Simulation summary

crystal  case  method  remark  result
adsorbed Si(CH3)2(OH) on Ru(0001)  -  r2SCAN+rVV10//rev-vdW-DF2  the same calculation in rev-vdW-DF2 missed its lab check  formation energy (against CH4(g), SiH4(g), H2O(g) and H2(g)) -2.18 eV
OH adsorbed on Mo(110) precovered with 2.7 CH2CHCH2 per nm²  1.12 nm² cell  optB88-vdW//rev-vdW-DF2  the same calculation in rev-vdW-DF2 missed its lab check on clean surfaces  formation energy (against H2O(g) and H2(g)) -1.29 eV; change in adsorption energy from the clean surface (positive if weaker) 0.17 eV